Calculated properties

amorphous InGaZnO4 with 6.9 OH per nm², reaction Ru(tmm)(CO)3 → Ru(tmm)(CO)2* + CO (Ru(tmm)(CO)3 = tricarbonyl(trimethylenemethane)ruthenium) at a full inhibitor layer of (dimethylamino)trimethylsilane (bound by SiMe3(NMe2) + H* → SiC3H9* + C2H7N; 3.4 per nm²), 1.16 nm² cell, gas at 10 Pa; transition-state theory on HSE06-D3(BJ)//r2SCAN+rVV10 (remark: not checked against measurements; a structure isn't fully relaxed; from a constrained structure, not a true saddle; one patch of a glass that a learned potential made; the slab has a lower form; with estimated vibrations); log10 of the rate constant of the reaction from the adsorbed state in s⁻¹ (250 °C): -23.3
dried a-SiO₂ with strained, exposed Si atoms and 1.4 free OH groups per nm², F atom (bonded to Si of the surface; level with the adsorbate-free surface's top heavy atom) of reacted F2 (split into 2 × F (on Si)), adsorbed at an areal density of 0.69/nm²; r2SCAN ΔSCF on r2SCAN+rVV10 geometries (remark: not checked against measurements; one small patch, and a learned potential made the glass; the surface is metastable, as it has a lower form; other products may be lower); core-level F 1s binding-energy shift (relative to F bonded to F in gaseous F2): -4.46 eV; initial-state part of the F 1s shift (relative to F bonded to F in gaseous F2): -3.09 eV; final-state (screening) part of the F 1s shift (relative to F bonded to F in gaseous F2): -1.37 eV